First-principles data

the reaction NiCp2* → Ni(Cp)* + (Cp)* on Ni/Si-terminated NiSi(111) precovered with 3.9 I per nm², 1.54 nm² cell / rev-vdW-DF2 (remark: the layer rearranges into a higher form than its reference, and a lower one may exist; DFT didn't follow the whole path) / transition-state Ni–C bond length for the bond being broken 2.52 Å / modulus of the imaginary harmonic frequency of the transition structure on a rigid slab 180 cm-1 / Bader charge on the adsorbate in the transition state (net) -0.74 e / ZPE correction to the forward barrier -0.05 eV
the reaction Ni(CO)2* → Ni(CO)* + CO* on Al-terminated Ni2Al3(10-11) / rev-vdW-DF2 / transition-state Ni–C bond length for the bond being broken 2.67 Å / modulus of the imaginary harmonic frequency of the transition structure on a rigid slab 101 cm-1 / Bader charge on the adsorbate in the transition state (net) -2.14 e / ZPE correction to the forward barrier -0.04 eV